Formula & Space group & Case & Theory & Remark & Result & expt. \\
\hline
BaNi2Ge & P6_3/mmc & (10-10) surface, slab thickness = 3.6 Å & PET-OMat-S (machine-learned potential) & - & surface energy 1.21 J/m2 & - \\
Ga5PAs4 & Imm2 & (100) surface, 4.0 Å film & PBEsol+D3(BJ) & - & ionization energy 5.25 eV & - \\
Mo2RhNi & Pmmm & (1 1 0) surface, slab thickness = 8.8 Å & TASK & - & work function 4.47 eV & - \\
CoNi2Zn & P4/mmm & - & PET-OMat-S (machine-learned potential) & - & elastic constant C44 110.3 GPa; Poisson's ratio (Hill average) 0.307; longitudinal speed of sound in a polycrystal 5.608 km/s; transverse speed of sound in a polycrystal 2.961 km/s; elastic Debye temperature 437.4 K & - \\
YIrSi & Pnma & neutral Si vacancy, 24-atom cell & r2SCAN & - & mean outward shift of the defect site's first shell of neighbours 0.220 Å; largest shift of a host atom 0.255 Å & - \\
Ti3GaC & Cmcm & - & r2SCAN & - & lattice constant a 3.133 Å; lattice constant b 10.67 Å; lattice constant c 8.402 Å; density 5.327 g/cm³; mean distance to the nearest neighbour 2.231 Å; mean distance from Ti to its 2 nearest neighbours 2.118 Å & - \\
SrPd2SiAs & I4mm & Pd_i[0] center, relative to the pure elements, supercell of 25 atoms & MACE-MPA-0 (machine-learned potential) & - & defect formation energy 1.27 eV & - \\
SnPb4Se5S & C2/m & - & HSE06 & doubtful: it includes the strain energy of another functional's geometry & energy of mixing from Sn5Se5S and Pb5Se5S in the C2/m structure -23.07 meV/atom & - \\
CuSn2GaO4 & C2/m & - & mBEEF & - & hole mass (harmonic mean over directions) 1.071 m_e & - \\
ScOsGe & P-62m & (10-10) surface, slab thickness = 6.0 Å & r2SCAN & - & mean distance to the nearest neighbour 2.560 Å; distance between the film's outermost nuclei 4.606 Å; shortest distance between two atoms 2.443 Å & - \\
Cs3RbCd2Pb2 & Pm & - & PET-OMat-S (machine-learned potential) & - & shear modulus (Hill average) 4.76 GPa; Young's modulus (Hill average) 12.06 GPa; highest zone-centre vibration of the computed cell 145.3 cm⁻¹; energy of mixing from Cs2CdPb and Rb2CdPb in the Cmcm structure 2.004 meV/atom; Poisson's ratio (Hill average) 0.267; longitudinal speed of sound in a polycrystal 1.779 km/s & - \\
Hg3SSe2 & Cc & (0 1 0) surface, slab thickness = 12.8 Å & PET-OMat-S (machine-learned potential) & - & surface energy 0.14 J/m2 & - \\
KCuS & Pnma & (0 0 1) surface, slab thickness = 6.2 Å & PBEsol+D3 & - & electron affinity 0.74 eV & - \\
CaAu2Si2 & I4/mmm & (1 0 0) surface, slab thickness = 8.6 Å & TM & - & density of states within about 0.2 eV of the Fermi level 0.329 states/eV per atom & - \\
Sn2GeSi & Pm & Al_Sn center (site 4 of 6), 1 in every 12 substituted & PBEsol & - & density of states within about 0.4 eV of the Fermi level 0.145 states/eV per atom & - \\
SrBiAs & Cmcm & (0 0 1) surface, slab thickness = 4.3 Å & HSE06 & doubtful: it includes the strain energy of another functional's geometry & surface energy 0.45 J/m2 & - \\
La2Cl5At & Pm & V_Cl[0] center (site 5 of 5), 32-atom supercell & LDA & - & net spin moment of the cell 1 μB; largest spin moment on one atom 0.371 μB & - \\
SrGeV2O8 & C2/m & - & HSE06 & - & theoretical band gap 4.68 eV & - \\
TiRh5 & Cmmm & (1 0 0) surface, slab thickness = 7.6 Å & r²SCAN+D3(BJ) & - & surface energy 3.18 J/m2 & - \\
SrCaAuAg & - & (110) film, thickness ~8 Å, Cu replacing the outermost Ag atoms & r2SCAN & - & theoretical band gap 0.00 eV & - \\
LaRuIrB2 & I-4m2 & (100) surface, 3.9 Å film & LDA & - & density of states within about 0.2 eV of the Fermi level 0.683 states/eV per atom & - \\
La2NiAu2 & C2/m & (0 1 0) surface, slab thickness = 8.0 Å & r2SCAN & - & density of states within about 0.2 eV of the Fermi level 0.644 states/eV per atom & - \\
InSb & - & - & r²SCAN0 & - & theoretical widest gap near the Fermi level 1.190 eV; theoretical gap between filled and empty levels 1.190 eV & band gap = 0.18 eV (zincblende, 298 K) \\
Sc2Zr3Ni2 & C2/m & (0 0 1) surface, slab thickness = 15.0 Å & PBEsol & - & surface energy 1.96 J/m2 & - \\